Simulation summary

one-shot HSE06 on r2SCAN+rVV10 orbitals and geometries gives a freestanding (100)-oriented antipolar Pbca ZrO2 thin film with a thickness of 6 cation layers (Miller indices referred to a 10.1 × 5.3 × 5.1 Å cell, NH substituted for O, 2 per 27 Å² surface cell on each side) (remark: not checked against measurements; sensitive to the arrangement of H; the k-mesh can miss a band edge) an electron affinity (from the bulk band edge, mean of both faces) of 1.48 eV.
one-shot HSE06 on r2SCAN+rVV10 orbitals and geometries predicts that a free-standing (101) film of 8 cation layers cut from polar orthorhombic (Pca21) Hf0.5Zr0.5O2 (polar axis c, Hf and Zr in alternate planes, with 1 × (O replaced by N on the positive face and H⁺ added on the negative face) per 37 Å² cell) (remark: not checked against measurements; sensitive to the arrangement of H; the k-mesh can miss a band edge) has an electron affinity (from the bulk band edge, polarization's positive face) of 1.46 eV and an electron affinity (from the bulk band edge, polarization's negative face) of 1.08 eV.
one-shot HSE06 on r2SCAN+rVV10 orbitals and geometries predicts that a freestanding (101)-oriented HfO2 thin film 6 cation layers thick, cut from the ferroelectric orthorhombic Pca2_1 phase (polar axis along c, 1×2 supercell, 1 O²⁻ transferred from the negative to the positive surface per 73 Å²) (remark: not checked against measurements; the k-mesh can miss a band edge) has an electron affinity (from the bulk band edge, polarization's positive face) of 1.61 eV and an electron affinity (from the bulk band edge, polarization's negative face) of 1.34 eV.